Computed values

crystal, system, theory, remark, segregation energy vs. lowest-energy bulk site in Ru (E_seg < 0: bound) [eV]
interstitial C at the asymmetric 86° grain boundary (8 -9 1 5)/(4 -3 -1 -15) in hcp Ru, "site ranked 2 of 84 from the most stable by a learned potential, 0.97 solute atoms per nm²", RPBE, not checked against measurements, -1.31